Task: estimate the r2SCAN result for LiMnTe2 (P-3m1).
Answer: formation energy -0.71 eV per atom

Q: What does r²SCAN+U+rVV10 give for LiVCl3 (P6322)?
A: The volume is 19.7 Å³ per atom.